Compound & Case & Functional & Remark & Result \\
\hline
low-density non-crystalline InGaZnO$_4$ (mass density 5.24 g/cm³) & O atom (bonded to 2 Ga and 1 Zn; 3.54 Å from the defect) at an O vacancy holding one H (charge -1; as H on metal; the missing O was bonded to 1 In and 2 Zn; nearest metals Zn at 1.9 Å, In at 2.4 Å, Zn at 2.8 Å, Ga at 3.2 Å and Ga at 3.4 Å) & r2SCAN & such values missed their lab check; a learned potential made the glass; metals trap two of the electrons, and in HSE06 such forms are almost never as stable as charge +1 & oxygen-17 quadrupolar coupling C_Q 5.40 MHz; electric-field-gradient (EFG) asymmetry η 0.21 \\
reaction Mo(CH2CHCH2)Cp(CO)2* → Mo(cyclo[CCHCHCHCH])(CH2CHCH2)(CO)2* + H* on Mo(321) & - & optB88-vdW//rev-vdW-DF2 & the same calculation in rev-vdW-DF2 missed its lab check; a lower path, on which other bonds change too, may exist; the barrier may be far too high, as the path may not begin at the reactant's lowest pose & activation energy (E$_a$) relative to the adsorbed reactant state 1.87 eV; E$_{TS}$ − E(gas-phase reactant) -3.31 eV \\
wurtzite cadmium monosulfide & substitutional Ge on the S site (Ge$_{S}$) & DD-RSH-CAM & - & nearest-neighbour Ge–S distance, charge state +4 2.43 Å; distance of the Ge atom from the lattice site, charge +4 2.02 Å; nearest-neighbour Ge–S distance, charge state +2 2.48 Å; distance of the Ge atom from the lattice site, charge +2 2.42 Å; nearest-neighbour Ge–Cd distance, charge state +1 2.81 Å; distance of the Ge atom from the lattice site, charge +1 0.02 Å \\
clean (0001) surface of ruthenium & Mo atom (bonded to 2 O and 2 Cl, and to Ru of the surface) of intact adsorbed MoO2Cl2, coverage 0.99 per nm² & r2SCAN+rVV10 & partly dissociated, with a bond stretched by over 18%; at best metastable, as a reacted form is lower & length of the shortest molybdenum–oxygen bond 1.78 Å; distance from Mo to its farthest bonded O neighbor 1.79 Å; length of the shortest molybdenum–chlorine bond 2.68 Å; distance from Mo to its farthest bonded Cl neighbor 2.70 Å; bond length between adsorbate Mo and surface Ru 2.44 Å; vertical position with respect to the top non-H surface atom prior to adsorption 2.0 Å \\
methylated a-SiO$_2$ slab modeling SiOCH, bearing 2.8 Si-CH$_3$ groups and 1.4 OH groups per nm² & reaction O-H* + Ti(NMe2)4 → O-Ti(NMe2)3* + HNMe2 (Ti(NMe2)4 = tetrakis(dimethylamido)titanium), 1.45 nm² cell, gas at 10 Pa & transition-state theory on r2SCAN+rVV10 & this method missed its lab check on sticking probabilities; an upper limit; no saddle was found; one patch of a glass that a learned potential made; the slab may have a lower form & log10 of the reaction probability at 250 °C 0.0 \\
a free-standing (010) film of 4 cation layers cut from antipolar orthorhombic (Pbca) HfO2 & indexed on a 10.0 × 5.2 × 5.0 Å cell, bare & r2SCAN+rVV10 & not checked against measurements; it may have no barrier to the lower form; only metastable & average Bader charge per cation in cation layer 1 from each surface, both sides averaged 2.57 e; average Bader charge per cation in cation layer 2 from each surface, both sides averaged 2.65 e \\
otherwise clean Si(001)-2×1, calculated in a cell of four dimers & reaction H* + H* → H2(g) (recombinative desorption) at neighbouring atoms of two dimers in one row (Si-H and Si-H), 1.18 nm² cell & rev-vdW-DF2//r2SCAN+rVV10 & not checked against measurements; a bare dimer is flat rather than buckled in some state; a state with two lone dangling bonds may have a lower, spin-polarized form; includes a rearrangement after desorption & desorption energy of the gas-phase product -0.43 eV \\